DFT-PBE gives PtNiGe2 (P21/m) (-0.5% equibiaxial strain in (001)) a D(E) averaged from about 0.2 eV below to about 0.2 eV above E_F of 0.385 states/eV per atom, an energy difference ΔE with respect to the unstrained lattice of 0.572 meV/atom and a mean in-plane stress σ_∥ (positive = tensile) of -1.057 GPa.